DFT results

Crystal	Symmetry	System	Method	Result
tetragonal Mg2Zn2SSe3	#113	-	DFT (LDA)	threshold energy for strong absorption (10 per micrometer) 3.282 eV; optical reflectance for 589 nm light 22.97 %; refractive index at 589 nm 2.839; absorption index k at 589 nm 0.064; refractive index at 193 nm 2.150; absorption index k at 193 nm 1.944
orthorhombic SnNi2AuIn2	#65	-	PET-OMat-S (machine-learned potential)	polycrystalline shear modulus in the Voigt-Reuss-Hill approximation 31.77 GPa; Young's modulus E in the Hill approximation 85.54 GPa; polycrystalline Poisson's ratio ν (Hill average) 0.346; longitudinal wave velocity of the polycrystalline aggregate 3.769 km s⁻¹; transverse sound velocity v_t of the polycrystalline aggregate 1.828 km s⁻¹; Debye temperature (elastic) 228.1 K
trigonal PtTiMoS6	#156	on the lattice of PtSnMoS6	hybrid DFT (HSE06)	calculated E_g 0.00 eV
tetragonal Sc2PdSb3	#115	-	PET-OMat-S (machine-learned potential)	B_0 64 GPa